First-principles data

## a-Ti₀.₅₀Si₀.₅₀/Si interface model 20 with B_Si in plane 4 (site 2, 4 Si in the first shell)
HSE06 + SOC results
segregation energy relative to the bulk: -0.369 eV
change in electron barrier height (ΔΦ_B,n): 1.01 eV

## a Σ5(210) grain boundary in Cu with C in hole 1 and S for its roomy atom
LDA (SIESTA, on a learned potential's structure, single-ζ) results
RA product: 1.031 fΩ m²

## a Σ17(530) grain boundary in Cu with S for its roomy atom
DFT (r2SCAN) results
energy of segregation per defect: -0.649 eV
GB energy: 0.662 J m-2
grain boundary excess volume: 0.787 Å

## O_ads on (110)-oriented Nb
BEEF-vdW (Quantum ESPRESSO, free layers: 2, k points: 12, layers: 4) results
adsorption energy of atomic oxygen at 1/4 monolayer coverage: -4.63 eV
ΔΦ at 1/4 ML: -0.01 eV

## oxygen adsorbed on +3%-strained Nb(110) with a subsurface Ir layer
PET-MAD (a learned potential) results
adsorption energy of atomic oxygen at 1/4 monolayer coverage: -6.68 eV
adsorption energy of oxygen on increasing the coverage from 1/4 to 1/2 ML: -6.14 eV
oxygen adsorption energy for the coverage step from 1/2 to 1 ML: -4.94 eV
O–surface stretching frequency at 1/4 ML: 445 cm⁻¹

## Cu Σ7(111) twist GB + vacancy (large-volume site)
LDA (CP2K, on a learned potential's structure) results
RA product: 0.1587 fΩ m²

## Mo Σ13(510) GB (structure 2) with two vacancies (one at the loose site, one at the tight site)
r2SCAN (our DFT code, on a learned potential's structure) results
RA product: 0.8012 fΩ m²

## O adsorbed on the Re/Rh/Re(0001) sandwich structure
PET-MAD (a learned potential) results
adsorption energy of atomic oxygen at 1/4 monolayer coverage: -4.55 eV
adsorption energy of oxygen on increasing the coverage from 1/4 to 1/2 ML: -4.49 eV
oxygen adsorption energy for the coverage step from 1/2 to 1 ML: -3.89 eV
O–surface stretching frequency at 1/4 ML: 523 cm⁻¹

## B_Si point defect in layer 1 of Si₀.₅Ge₀.₅/a-Ti₀.₃₃(Si,Ge)0.67 interface sample 4 (site 2, coordination environment: 2 Ti, 2 Ge, 2 Si)
HSE06 + SOC results
segregation energy relative to the bulk: -0.503 eV
change in electron barrier height (ΔΦ_B,n): 0.153 eV

## sample 2 of the a-Ti₀.₆₂(Si,Ge)0.38/Si₀.₅Ge₀.₅ junction with As-for-Ge substitution in the amorphous layer (site 5, coordination shell of 7 Ti)
r2SCAN (VASP, relaxed) results
segregation energy relative to the bulk: -1.66 eV
change in electron barrier height (ΔΦ_B,n): -0.0646 eV
dopant-induced volume change: 5.85 Å^3

## interfacial As diffusing along the S-Si(IV)-O pathway at SiO₂/Si(111) with S in place of one O (model D, around site no. 31, θ(Si-O-Si) = 153° and 164°)
PET-MAD (a learned potential) results
formation energy with the atom's chemical potential taken in crystalline Si: 2.68 eV
ΔE of the hop: 2.05 eV

## F-doped Rh Σ3(111) GB (open and compact sites both substituted, 3-fold cell)
LDA (CP2K, unrelaxed, minimal basis) results
RA product: 0.5386 fΩ m²

## second structural variant of the Σ5(310) iridium grain boundary
PET-MAD (a learned potential) results
GB energy: 1.76 J m-2
grain boundary excess volume: 0.305 Å

## P substituting for Si in atomic plane 2 of the interface between amorphous Ti₀.₃₃(Si,Ge)0.67 and Si₀.₅Ge₀.₅ (site 1, coordinated by 1 Ge and 3 Si, sample 4)
PET-MAD (a learned potential, unrelaxed) results
segregation energy relative to the bulk: 0.000104 eV

## O/Re(0001) after exposure to 30 L of O₂ at 400 K
kinetic Monte Carlo on PET-MAD (a learned potential) results
oxygen surface coverage: 0.87 ML

## O2 on a monolayer of Re on Os(0001) at -4.25% strain, with oxygen at 3/4 ML
BEEF-vdW (Quantum ESPRESSO, free layers: 2, layers: 4) results
remark: may be unconverged
φ of the starting surface before O₂ is added: 6.69 eV

## P migration along Si²⁺-O-Si⁴⁺ at the Si(001)/SiO₂ interface in charge state +1 (model B, across site 29, Si-O-Si angle 160°)
PET-MAD (a learned potential) results
ΔE of the hop: 0.452 eV
migration energy: 1.10 eV

## a (10-15) grain boundary in Ru with C in hole 1 and C in hole 2 and O for its tight atom
PET-MAD (a learned potential) results
energy of segregation per defect: -1.17 eV
GB energy: -0.0147 J m-2
grain boundary excess volume: 0.690 Å

## oxygen on a monolayer of Pt on Ru(0001), after 3 L of O2 at 350 K
BEEF-vdW (VASP) results
E_ad of the most recently adsorbed O atoms: -0.305 eV
average E_ads of O: -0.247 eV

## O_ads on Mo(110) covered with one monolayer of Mg (strain = +6%)
PET-MAD (a learned potential) results
adsorption energy of atomic oxygen at 1/4 monolayer coverage: -5.39 eV
adsorption energy of oxygen on increasing the coverage from 1/4 to 1/2 ML: -6.07 eV
oxygen adsorption energy for the coverage step from 1/2 to 1 ML: -4.62 eV
O–surface stretching frequency at 1/4 ML: 226 cm⁻¹

## wide sample 9 of an amorphous Ti₀.₅₀(Si,Ge)0.50 contact on Si₀.₅Ge₀.₅ with Ga in place of Si at site 2 of atomic layer 1 (neighboring atoms: 1 Ti, 1 Ge and 3 Si)
DFT (r2SCAN) results
dopant-induced volume change: -0.478 Å^3
post-dopant-removal residual energy: 0.0014 eV
unsigned residual change in volume following dopant removal: 0.028 Å^3

## oxygen on a monolayer of Pt on Au on Pt(111) at +3.3% strain
the mean of r2SCAN and BEEF-vdW results
adsorption energy of atomic oxygen at 1/4 monolayer coverage: -1.36 eV
adsorption energy of oxygen on increasing the coverage from 1/4 to 1/2 ML: -0.792 eV
oxygen adsorption energy for the coverage step from 1/2 to 1 ML: 0.476 eV
ΔΦ at 1/4 ML: -0.07 eV
O–surface stretching frequency at 1/4 ML: 411 cm⁻¹
ΔE_swap of the top two layers with O adsorbed: 0.41 eV atom⁻¹

## Rh Σ11(113) grain boundary with Si substituted at the tight site
DFT (r2SCAN) results
energy of segregation per defect: 0.0172 eV
GB energy: 0.524 J m-2
grain boundary excess volume: 1.13 Å
RA product: 0.7151 fΩ m²

## Si hopping along Si⁴⁺-O-Si⁴⁺ in amorphous SiO2, model G (across 21: Si-O-Si 130°)
r2SCAN (VASP, relaxed, test path: True) results
formation energy with the atom's chemical potential taken in crystalline Si: 3.09 eV
migration energy: 2.52 eV